Computed values

We ran r2SCAN+rVV10 on the reaction O-H* + SiH3(NSi2H6) → O-SiH3* + disilazane on amorphous SiO2 with 4.1×10¹⁴ OH/cm² (cell footprint 1.45 nm²) (remark: one patch of a glass that a learned potential made; the slab has a lower form) and found that its Si-O distance of the bond formed in the reaction, in the product geometry is 1.66 angstrom and its H-O distance of the bond formed in the reaction, in the product geometry is 0.97 angstrom.